Calculated properties

| Crystal | System | Functional | Smallest ∠(C–Sn–N) [degrees] | Largest C–Sn–N bond angle [degrees] | N-Sn-N bond angle [degrees] |
|---|---|---|---|---|---|
| gaseous SnMe3(Me-amd) | name: (N,N'-dimethylacetamidinato)trimethyltin | ωB97X-D3(BJ) | 85 | 154 | 54 |